Simulation summary

Formula & Symmetry & Functional & Transverse wave speed c$_T$ in a polycrystalline solid [km s⁻¹] & Debye temperature derived from elastic moduli [K] \\
\hline
Fe$_{13}$InGa$_2$ & Amm2 & PET-OMat-S (machine-learned potential) & 2.490 & 358.1 \\